DFT results

GaAlAsSb (P3m1) by PBE+D3(BJ) -> cell volume per atom 25.8 Å3/atom